Computed values

[ωB97M-V/SMD//B3LYP-D4] first transition state in the aqueous cleavage of the Si-O bond of Si(C6H5)(OH)2-OSiH3 (a cluster model of a low-k film or a silane's monolayer) by F⁻, 3 further explicit waters, etchant at 1 mol/L, associative path; at this point: Si-F forms: Si-O Wiberg bond order (bond to the leaving group) = 0.61, intrinsic atomic orbital charge on the central Si = 1.80 e, intrinsic atomic orbital charge on the leaving O = -1.03 e, Si-F Wiberg bond order (forming bond) = 0.25
[r²SCAN] cubic Y2O3 (Ia-3, #206), N–Si defect pair (N_{O}–Si_{Y}), charge +4, C1 symmetry, local vibrational mode: the 6th highest of 6, shared by the defect's N and Si: angle of the motion from a ⟨111⟩ direction (for the defect's N) = 14 degrees
[GGA-PBEsol] Pd at the coincidence-site-lattice interface Ru(0001)/β-Si3N4(0001), interfacial solute density of one atom per 1.58 nm², 25:3 surface cells in coincidence at 30°, Si3N4 side strained by 2.6% and 2.6% (remark: the same calculation in r2SCAN missed its lab check; an idealized interface, with no sites tried inside the Si3N4; the fracture surfaces are metastable; includes a transfer of charge that parted faces wouldn't have): Rice-Wang change in the work of separation per solute atom (negative if embrittling) (solute on the Si3N4 fracture surface) = 0.49 eV
[r²SCAN] amorphous InZnO_x (In/Zn = 5/1), O atom (of a hydroxyl; neighbours In at 2.10 Å (which has 5 O), In at 2.23 Å (5 O), In at 2.36 Å (6 O); H at 1.018 Å; 1.02 Å from the defect) at an O vacancy holding two H (charge +2; as one H on metal and a hydroxyl; the missing O was bonded to 2 In and 1 Zn; nearest metals Zn at 1.9 Å, In at 2.3 Å, In at 2.5 Å, Zn at 2.7 Å and In at 3.4 Å) (remark: not checked against measurements; a learned potential made the glass; without the cell's charged background, about 0.2 eV higher per unit of positive charge; with the core hole its sign may differ): initial-state O 1s binding-energy shift (relative to its element's mean in the defect-free film) = 0.65 eV, initial-state O 1s binding-energy shift (relative to the same atom without the defect) = 0.91 eV